Simulation summary

r²SCAN+rVV10 run on freestanding ZrO2 membrane with (001) faces and 6 cation layers, derived from the polar oIII polymorph (Pca2_1), polar axis c, 1×2 cell, with 2 × (OH⁻ added on the positive face and H⁺ added on the negative face), doped with 1 Sn for Zr per 53 Å² cell, dopants in the outermost cation layer at the polarization's positive face (remark: not checked against measurements) finished: solution energy (taking up rutile SnO2 and giving off monoclinic ZrO2) = -0.086 eV per Sn